Simulation summary

With r2SCAN on r2SCAN+rVV10 geometries, we obtain for a surface Rh atom (bonded to 9 Rh, and to Cl and Al of the adsorbate; 0.1 Å above the adsorbate-free surface's top heavy atom; one of 2 alike) beside reacted AlCl3 (split into AlCl2 (on Rh) and Cl (on Rh)) on pristine Rh(111) (surface concentration Γ = 1.01 nm⁻²) (remark: other products may be lower) a net Bader charge of the rhodium atom in the ground state of -0.26 e, a net Bader charge of the core-ionized rhodium atom, core-hole charge included of -0.30 e and a range of initial-state Rh 3d5/2 core-level shifts among like atoms (max − min) of 0.17 eV.